1. RbMgSbSe3 [P21/m, #11]: r2SCAN+rVV10 average QTAIM charge of Rb 0.82 e, average QTAIM charge of Mg 1.64 e, average QTAIM charge of Sb 1.03 e, average QTAIM charge of Se -1.16 e
2. Cs2GaCrF6 [Fm-3m, #225]: r2SCAN+U conduction-band effective mass 9.90 m0
3. VW2Cr [P4/mmm]: DFT (r2SCAN) ħω_p 6.09 eV, √⟨v_F²⟩ 7.28 ×10⁵ m/s, ρλ 10.3 ×10⁻¹⁶ Ω m², plasma frequency along the direction where it is lowest 6.04 eV, maximum plasma frequency 6.21 eV, product of resistivity and electron mean free path along the most favourable axis 10.2 ×10⁻¹⁶ Ω m²
4. HfNiRhPd [Pmmm, #47]: DFT (r2SCAN) average QTAIM charge of Hf 1.75 e, average QTAIM charge of Ni -0.23 e, average QTAIM charge of Rh -0.79 e, average QTAIM charge of Pd -0.72 e
5. BaPd2F11 [I4/mcm, #140]: DFT (r2SCAN) average QTAIM charge of Ba 1.81 e, average QTAIM charge of Pd 2.02 e, average QTAIM charge of F -0.53 e
6. Y2Zn2GeSi [Pmmn, #59]: DFT (r2SCAN) R at λ = 450 nm 42 %, R at λ = 550 nm 50 %, R at λ = 633 nm 49 %, R at λ = 650 nm 48 %
7. C6H18Cl2N2O2Zn [P21, #4]: r2SCAN+rVV10 principal component of the electric field gradient at the zinc site 2.43 ×10²¹ V/m², quadrupole asymmetry parameter for zinc 0.87, magnitude of CQ(Zn) 7.16 MHz, Zn NQR frequency ν_NQR (highest line) 1.93 MHz
8. TiMoP2 [Imm2]: DFT (r2SCAN) ħω_p 1.62 eV, √⟨v_F²⟩ 3.81 ×10⁵ m/s, ρλ 82.3 ×10⁻¹⁶ Ω m², plasma frequency along the direction where it is lowest 0.98 eV, maximum plasma frequency 2.11 eV, product of resistivity and electron mean free path along the most favourable axis 51.0 ×10⁻¹⁶ Ω m²